DFT results

Calculations on Li2PtSb [F-43m] with PBE yield an elastic tensor component C$_{44}$ of 57.04 GPa and a Poisson's ratio (Voigt–Reuss–Hill average) of 0.337. With MACE-MPA-0 (machine-learned potential), we obtain for the tantalum niobium nitride TaNbN$_2$ [P3m1, trigonal] an elastic tensor component C$_{44}$ of 42.02 GPa, a Poisson's ratio (Voigt–Reuss–Hill average) of 0.411, a longitudinal wave speed c$_L$ in a polycrystal of 5.375 km s⁻¹, a v$_t$ (polycrystal) of 2.088 km s⁻¹ and a Debye temperature from elastic constants of 301.6 K. Calculations on VBC [P-6m2, hexagonal] with PET-OMat-S (machine-learned potential) yield an elastic tensor component C$_{44}$ of 35.80 GPa and a Poisson's ratio (Voigt–Reuss–Hill average) of 0.347. With SevenNet-0 (machine-learned potential), we obtain for intermetallic Co$_2$NiMn [I4/mmm, tetragonal] (remark: doubtful: it relaxed to a cell whose proportions differ from the given one's by over 8%) an elastic tensor component C$_{44}$ of 56.07 GPa, a Poisson's ratio (Voigt–Reuss–Hill average) of 0.323, a longitudinal wave speed c$_L$ in a polycrystal of 4.208 km s⁻¹, a v$_t$ (polycrystal) of 2.154 km s⁻¹ and a Debye temperature from elastic constants of 323.1 K.